DFT results

ZrTe (space group P-6m2), P substituting for Te, 1 in 18 / optB88-vdW / density of states within about 0.4 eV of the Fermi energy 0.412 states/eV per atom